r2SCAN+rVV10 run on silanol-terminated SiO2(101) in the α-cristobalite structure, α_OH = 4.9 OH/nm² (single silanols only), reaction O-AlMeCl* + NH3 → O-AlCl(NH2)* + CH4 (co-reactant's ligand exchange; following O-H* + AlMe2Cl → O-AlMeCl* + CH4; the grafted Al is bonded to one O and one OH of the surface), 1.63 nm² surface cell (remark: the saddle covers only part of the step) finished: lower bound on the transition state's imaginary frequency = 538 cm-1